DFT results

Within LDA, a (010) thin film of InPb (~10 Å slab cut parallel to {110} of the cubic parent structure, with Sn occupying the outermost In sites) (remark: doubtful) is found to have a N(E) within ~0.2 eV of E_F of 0.496 states/eV per atom.

Within PBE, a (001) thin film of CdIn2 (~8 Å slab cut parallel to {111} of the cubic parent structure, with Al occupying the outermost In sites) (remark: doubtful: the k-mesh, or the interpolation on it, may be too coarse) is found to have a N(E) within ~0.2 eV of E_F of 0.742 states/eV per atom.

Within PBEsol, the (010) surface plane of FeB-type TiSi (7.3 Å thick layer) is found to have a N(E) within ~0.2 eV of E_F of 0.697 states/eV per atom.

Within PBEsol, a (10-10) thin film of TaMoN2 (thickness ≈ 7 Å, P substituted for the outermost N) is found to have a N(E) within ~0.2 eV of E_F of 0.583 states/eV per atom.